First-principles data

| crystal | case | theory | remark | result |
|---|---|---|---|---|
| thermal ALD of CoAl on Al/Co-terminated CoAl(110) from Co(iPr-amd)2, then Al(N(CH3)2)3, then H2 | doses: 10 Pa for 2 s then 100 Pa for 10 s then 100 Pa for 10 s, with 5 s purges, iPr-amd: N,N'-diisopropylacetamidinate | a mean-field microkinetic model on rev-vdW-DF2 (worse than guessing on published processes) | this model missed its lab check; the precursor already loosens a ligand as it lands; the model has no sink for the precursor's carbon, so any that stays limits growth; by-products leave only because the model's crowding weakens their binding; growth, off the film's composition; the co-reactant alone keeps depositing its own metal | net per-cycle Al growth at 400 °C 5.2 atoms/nm²; net per-cycle Co growth at 400 °C 0.59 atoms/nm² |
| thermal ALD of NiAl on Al/Ni-terminated NiAl(110) from Ni(Me-amd)2, then Al(N(CH3)2)3, then H2 | doses: 10 Pa for 2 s then 100 Pa for 10 s then 100 Pa for 10 s, with 5 s purges, Me-amd: N,N'-dimethylacetamidinate | a mean-field microkinetic model on r2SCAN+rVV10//rev-vdW-DF2 (worse than guessing on published processes) | this model missed its lab check; growth from the precursor alone may be false; the precursor already loosens a ligand as it lands; the model has no sink for the precursor's carbon, so any that stays limits growth; self-limited growth, off the film's composition, with solid C favoured; not yet steady | net per-cycle Al growth at 100 °C 0.00 atoms/nm²; net per-cycle Ni growth at 100 °C 0.33 atoms/nm² |
| thermal ALD of Al3Ta on Al-terminated Al3Ta(110) from Ta(N(CH3)2)5, then Al(CH3CH(CH2)CH3)3 | doses: 10 Pa for 2 s then 100 Pa for 10 s, with 5 s purges | a mean-field microkinetic model on r2SCAN+rVV10//rev-vdW-DF2 (worse than guessing on published processes) | this model missed its lab check; the model has no sink for the precursor's carbon, so any that stays limits growth; saturation is unsure, as dense layers rebuild the surface; no growth of Al3Ta, with solid AlN favoured; that may be false, as this functional puts deposition too far uphill; the co-reactant alone keeps depositing its own metal; not yet steady | net per-cycle Al growth at 100 °C 0.19 atoms/nm²; net per-cycle Ta growth at 100 °C 0.00 atoms/nm² |
| thermal RuAl ALD on Al-terminated RuAl(100) with the β-diketonate precursor Ru(acac)3 pulsed before the co-reactant Al(C₂H₅)₃ | doses: 10 Pa for 2 s then 100 Pa for 10 s, with 5 s purges, acac: acetylacetonate | a mean-field microkinetic model on r2SCAN+rVV10//rev-vdW-DF2 (worse than guessing on published processes) | this model missed its lab check; the model has no sink for the precursor's carbon, so any that stays limits growth; saturation is unsure, as dense layers rebuild the surface; the cycles deposit an excess of the co-reactant's metal, off the film's composition, with solid Al4C3 favoured; the co-reactant alone keeps depositing its own metal | net per-cycle Al growth at 300 °C 1300 atoms/nm²; net per-cycle Ru growth at 300 °C 2.2 atoms/nm² |
| thermal ALD of TiAl on Al-terminated γ-TiAl(110) from TiCpCl3, then Al(CH3)2Cl, then H2 | doses: 10 Pa for 2 s then 100 Pa for 10 s then 100 Pa for 10 s, with 5 s purges | a mean-field microkinetic model on rev-vdW-DF2 (worse than guessing on published processes) | this model missed its lab check; the model has no sink for the precursor's carbon, so any that stays limits growth; saturation is unsure, as dense layers rebuild the surface; no growth of TiAl, with solid C favoured; that may be false, as this functional puts deposition too far uphill; not yet steady | net per-cycle Al growth at 300 °C 0.00 atoms/nm²; net per-cycle Ti growth at 300 °C 0.00 atoms/nm² |
| Al₃Ti thermal ALD with alternating Ti(C₆H₆)₂ and Al(C₂H₅)₃ pulses, Ti(C₆H₆)₂ first, on Al-terminated Al₃Ti(110) | doses: 10 Pa for 2 s then 100 Pa for 10 s, with 5 s purges | a mean-field microkinetic model on RPBE//rev-vdW-DF2 (worse than guessing on published processes) | this model missed its lab check; the model has no sink for the precursor's carbon, so any that stays limits growth; saturation is unsure, as dense layers rebuild the surface; no growth of Al3Ti, with solid C favoured; that may be false, as this functional puts deposition too far uphill; not yet steady | net per-cycle Al growth at 400 °C 0.00 atoms/nm²; net per-cycle Ti growth at 400 °C 0.00 atoms/nm² |
| thermal ALD of Al3Sc on Al/Sc-terminated Al3Sc(111) from Sc(MeCp)3, then Al(CH3)3 | doses: 10 Pa for 2 s then 100 Pa for 10 s, with 5 s purges | a mean-field microkinetic model on rev-vdW-DF2 (worse than guessing on published processes) | this model missed its lab check; growth from the precursor alone may be false; the precursor already loosens a ligand as it lands; the model has no sink for the precursor's carbon, so any that stays limits growth; no growth of Al3Sc, with solid C favoured; that may be false, as this functional puts deposition too far uphill; not yet steady | net per-cycle Al growth at 300 °C 0.0078 atoms/nm²; net per-cycle Sc growth at 300 °C 0.00 atoms/nm² |
| thermal ALD of RhAl on Al/Rh-terminated RhAl(110) from Rh(acac)3, then Al(CH3)3, then H2 | doses: 10 Pa for 2 s then 100 Pa for 10 s then 100 Pa for 10 s, with 5 s purges, acac: acetylacetonate | a mean-field microkinetic model on optB88-vdW//rev-vdW-DF2 (worse than guessing on published processes) | this model missed its lab check; the model has no sink for the precursor's carbon, so any that stays limits growth; no growth of RhAl, with solid Al2O3 favoured; that may be false, as this functional puts deposition too far uphill; not yet steady | net per-cycle Al growth at 200 °C 0.34 atoms/nm²; net per-cycle Rh growth at 200 °C 0.00 atoms/nm² |
| thermal ALD of IrAl on Al/Ir-terminated IrAl(110) from Ir(C2H4)2Cp, then Al(CH3CH(CH2)CH3)3 | doses: 10 Pa for 2 s then 100 Pa for 10 s, with 5 s purges | a mean-field microkinetic model on optB88-vdW//rev-vdW-DF2 (worse than guessing on published processes) | this model missed its lab check; the model has no sink for the precursor's carbon, so any that stays limits growth; no growth of IrAl, with solid C favoured; that may be false, as this functional puts deposition too far uphill; not yet steady | net per-cycle Al growth at 100 °C 0.00 atoms/nm²; net per-cycle Ir growth at 100 °C 0.00 atoms/nm²; net per-cycle Al growth at 200 °C 0.016 atoms/nm²; net per-cycle Ir growth at 200 °C 0.00 atoms/nm²; net per-cycle Al growth at 300 °C 0.021 atoms/nm²; net per-cycle Ir growth at 300 °C 0.00 atoms/nm² |
| thermal ALD of CuAl2 on Al-terminated θ-CuAl2(001) from [CuI]3, then Al(N(CH3)2)3, then H2 | doses: 10 Pa for 2 s then 100 Pa for 10 s then 100 Pa for 10 s, with 5 s purges | a mean-field microkinetic model on rev-vdW-DF2 (worse than guessing on published processes) | this model missed its lab check; growth from the precursor alone may be false; saturation is unsure, as dense layers rebuild the surface; by-products leave only because the model's crowding weakens their binding; self-limited growth, off the film's composition; growth may be false, as a reactant would probably just condense | net per-cycle Al growth at 100 °C 0.00 atoms/nm²; net per-cycle Cu growth at 100 °C 6.4 atoms/nm² |